Q: What does r2SCAN+rVV10 give for C5H6Cl2HgI2N2 [P-1]?
A: The field gradient Vzz (Hg) is -53.9 ×10²¹ V/m², the field gradient's asymmetry (Hg) is 0.93, the quadrupole coupling size (Hg) is 504 MHz and the highest NQR line (Hg) is 286 MHz.

Task: estimate the DFT (r2SCAN) result for the 197Au Mössbauer spectrum of Ba3LaAu2Ga6 [P6/mmm].
Answer: quadrupole splitting (Au) 4.99 mm/s, field gradient Vzz (Au) 47.1 ×10²¹ V/m² and field gradient's asymmetry (Au) 0.00

Q: What does DFT (r2SCAN) give for the Co2Si/Si(001) interface, with segregated Ge?
A: The interface energy is 0.76 J/m².

Q: What does DFT (r2SCAN) give for monoclinic HgIrCl6 [C2]?
A: The Curie temperature is 102 K, the mean field temperature is 157 K and the Curie Weiss temperature is 157 K.

Task: estimate the r2SCAN with HSE06 band edges result for Nb on W's site in triclinic WO3 [P-1] (site 2i at 0.25 0.52 0.22, in the growth that favours it most).
Answer: formation energy with Fermi level in mid gap 1.15 eV

Task: estimate the DFT (r2SCAN) result for tetragonal Nb5Fe [P4/mmm].
Answer: elastic constant (C66) 20.1 GPa

Q: What does DFT (r2SCAN) give for rhombohedral BaPtAg2In4 [R-3m]?
A: The field gradient Vzz (Ag) is 1.05 ×10²¹ V/m².

Q: What does hybrid DFT (HSE06) give for substitutional F on the O site paired with substitutional N on the O site (F_O–N_O) in α-quartz silicon(IV) oxide (remark: F_O–N_O(0) is lower with its parts further apart)?
A: The net spin moment (charge 0) is 0 μB.